Calculated properties

1. KAu₃Sn₃ (100) surface (space group Pmmn): r2SCAN meta-GGA surface energy 0.5 J/m2
2. SrCu4Sn2 (space group I4/mcm), (100) surface, another cut: DFT (PBE) surface energy 0.8 J/m2
3. LiScF₄ (100) surface (space group I4₁/a): r2SCAN meta-GGA surface energy 0.6 J/m2
4. AcRh (110) surface (space group Pm3̄m): DFT (PBE) surface energy 0.6 J/m2
5. Ba3Cu6Sn2Sb4 (space group I4/mmm), (001) surface, another cut: r2SCAN meta-GGA surface energy 0.8 J/m2
6. antiperovskite La₃SnN (111) surface: r2SCAN+rVV10 surface energy 1.2 J/m2
7. ZrSnW2S6 (space group P63/m), (0001) surface, another cut: r2SCAN meta-GGA (remark: may be polar) surface energy 0.5 J/m2
8. YAlO₃ (112̄0) surface (space group R3̄c): r2SCAN meta-GGA surface energy 1.5 J/m2
9. Pb₂Bi₂Te₅ (0001) surface (space group P3̄m1), same orientation, cut at a different position: r2SCAN meta-GGA surface energy 0.1 J/m2
10. BaGa2SiTe6 (space group I222), (100) surface, another cut: r2SCAN+rVV10 surface energy 0.3 J/m2
11. rhombohedral Al₄C₃ (0001) surface: r2SCAN meta-GGA surface energy 1.2 J/m2
12. CaNiN (102) surface (space group P4₂/mmc), treated as non-magnetic: r2SCAN+rVV10 surface energy 1.7 J/m2